compound  symmetry  functional  result
NiAs-type BeTe  P6₃/mmc, No. 194  r2SCAN, with independent particles  imaginary part of the film's refractive index at 193 nm 2.86; Re(ñ) of the film at 193 nm 1.22; film thickness required to reach an optical density of 3 at 193 nm 38 nm
cubic NbFeSb  F4̄3m, No. 216  r2SCAN+rVV10 with the gap of HSE06, with independent particles  imaginary part of the film's refractive index at 193 nm 2.67; Re(ñ) of the film at 193 nm 2.06
rhombohedral Ni₃Se₈  R3̄, No. 148  r2SCAN, with independent particles  imaginary part of the film's refractive index at 193 nm 1.49; Re(ñ) of the film at 193 nm 1.95
orthorhombic CaNi₂Al  Pmma, No. 51  r2SCAN, with independent particles  imaginary part of the film's refractive index at 193 nm 1.45; Re(ñ) of the film at 193 nm 0.99